DFT results

formula & space group & method & electrons per atom (filled shells, Fe 3d) & band centre from the Fermi level (filled shells, Fe 3d) [eV] & electrons per atom (filled shells, Ni 3d) & band centre from the Fermi level (filled shells, Ni 3d) [eV] & electrons per atom (filled shells, Pt 5d) & band centre from the Fermi level (filled shells, Pt 5d) [eV] \\
\hline
Fe$_{3}$NiPt$_{12}$ & P4/mmm & r2SCAN & 6.4 & -4.18 & 8.7 & -1.81 & 9.0 & -3.69 \\